## bare TiN(100) versus amorphous SiO2 with 4.1 OH per nm², initial uptake of MoCl5 after the inhibitor methanethiol (100 Pa; a full layer wherever it stays), precursor at 10 Pa
transition-state theory on r2SCAN+rVV10 (no better than guessing on published processes) results
remark: this method missed its lab check on sticking probabilities; first steps on ideal surfaces, not a film's selectivity; one patch of a glass that a learned potential made; the slab has a lower form; this approach missed its lab check on selectivity; uptake on SiO2 may be too low; uptake on TiN(100) is rough
log10 of the uptake rate on TiN(100) over that on SiO2 (250 °C): 1.0
log10 of the uptake rate on TiN(100) over that on SiO2 (400 °C): 1.7